{"compound": "amorphous oxide with a metal composition of In:Ga:Zn = 4:2:3", "system": "O atom (bonded to 1 In, 2 Ga and 1 Zn; 3.05 Å from the defect) at an O vacancy (charge 0; the missing O was bonded to 2 In and 2 Ga; nearest metals Ga at 1.5 Å, Ga at 1.9 Å, In at 2.4 Å, In at 2.5 Å and Zn at 3.5 Å)", "method": "r²SCAN", "remark": "such values missed their lab check; a learned potential made the glass; it may ionize in a larger cell", "NQCC C_Q for ¹⁷O [MHz]": -3.27, "EFG tensor asymmetry": 0.55}
{"compound": "adsorbed Ag cluster of size n = 6 on Pt(111)", "system": "unreacted with the surface", "method": "r2SCAN+rVV10", "remark": "this method missed its lab check; the program warned about an electronic state", "energy of the heaped or upright form less the flat-lying form [eV]": 0.67}